1. Sr₃PtIn₃Sn₂ (space group No. 189), +0.5% uniaxial strain along [0001]: revTPSS density of states within about 0.2 eV of the Fermi energy 0.380 states/eV per atom
2. W₃S₂Se₂Te₂ (space group No. 156), -3% biaxial strain in the (0001) plane, other dimensions held: HSE12s calculated smallest direct gap 0.724 eV
3. Zr3W3C5 (space group Cm): rev-vdW-DF2 calculated band gap E_g 0.00 eV
4. Sc₄Si₂N (space group No. 139), on the lattice of Sc4Ge2N: hybrid DFT (HSE06) density of states within about 0.2 eV of the Fermi energy 0.631 states/eV per atom